DFT results

formula & system & theory & remark & log₁₀(k_1/s⁻¹), forward step, per site with θ = 1 for each adsorbed reactant, T = 200 °C & log₁₀(k_1/s⁻¹), forward step, per site with θ = 1 for each adsorbed reactant, T = 300 °C & log₁₀(k_1/s⁻¹), forward step, per site with θ = 1 for each adsorbed reactant, T = 400 °C & log10(k_rev/s⁻¹) at 300 °C, per site at unit coverages \\
\hline
the reaction N2H4* + O* → NH2NH* + OH* on Mo(110) precovered with 10.7 O per nm² & 1.12 nm² cell & harmonic transition-state theory on optB88-vdW//rev-vdW-DF2 & the same calculation in rev-vdW-DF2 missed its lab check on clean surfaces' barriers; the layer has a lower arrangement that the search missed; the layer rearranges into a higher form than its reference, and a lower one may exist & 0.4 & 2.5 & 4.0 & 0.3 \\